DFT results

[r2SCAN+rVV10] Q³ α-cristobalite SiO2(101) surface (4.9 SiOH nm⁻²), band of the O-H stretch of hydrogen-bonded OH bonded to Si (the higher in wavenumber of 2 such; one mode per cell) at the reacting site after the step O-H* + Hf(OiPr)4 → O-Hf(OiPr)3* + iPrOH, A_cell = 1.6 nm² (remark: the product may have lower forms): d_avg of the bonds involved in the stretching mode = 0.977 angstrom, longitudinal Cartesian force constant between the bonded atoms = 42.5 eV/Å², hydrogen-bonding distance r(H···O) = 1.94 angstrom